HfSeTe (P3m1), sheet, 3 layers by PBEsol → DOS within ~0.2 eV of EF 0.188 states/eV per atom
Cd3Sc, (0001) slab, about 7 Å thick by PBEsol (remark: doubtful) → DOS within ~0.2 eV of EF 0.564 states/eV per atom
GdS (Fm-3m), (110) surface, 5.9 Å film by r2SCAN (remark: not the ground state; doubtful) → DOS within ~0.2 eV of EF 0.649 states/eV per atom, spin polarisation of the electronic states near the Fermi level 35.41 %
epsilon-dititanium nitride by r2SCAN → DOS within ~0.2 eV of EF 0.458 states/eV per atom
HfSi2, (001) film, about 9 Å thick by PBE+SOC → DOS within ~0.2 eV of EF 0.344 states/eV per atom
TiWTa4C6 (010) (C2/m), 14.1 Å film by r2SCAN+rVV10 → DOS within ~0.2 eV of EF 0.354 states/eV per atom
L12 FeNi3 (111), 4.1 Å film by PBE (remark: doubtful) → DOS within ~0.2 eV of EF 1.167 states/eV per atom, spin polarisation of the electronic states near the Fermi level -72.45 %
beta-tin (001) (I41/amd), 4.0 Å film by PBEsol (remark: doubtful) → DOS within ~0.2 eV of EF 0.617 states/eV per atom
MnP-type NiSi (Pnma) by LDA → DOS within ~0.2 eV of EF 0.256 states/eV per atom
PtBaSb (11-20) (P-6m2), 6.8 Å film by PBEsol → DOS within ~0.2 eV of EF 0.952 states/eV per atom
Ga2Ta3, (100) slab, about 10 Å thick, with B for the outermost Ga by PBEsol → DOS within ~0.2 eV of EF 0.690 states/eV per atom
TiHfSi4 (010) (Amm2), 5.4 Å film by optB88-vdW → DOS within ~0.2 eV of EF 0.781 states/eV per atom